We ran r2SCAN on r2SCAN+rVV10 geometries on a surface Ru atom (bonded to 9 Ru, and to S of the adsorbate; 0.1 Å above the adsorbate-free surface's top heavy atom; one of 2 alike) beside intact adsorbed H2S on clean Ru(0001) (adsorbate coverage of 0.99 per nm²) (remark: at best metastable, as a reacted form is lower) and found that its atoms-in-molecules (AIM) charge on Ru in the ground state is 0.01 e and its QTAIM charge of Ru in the presence of the core hole, including the hole's charge is -0.27 e.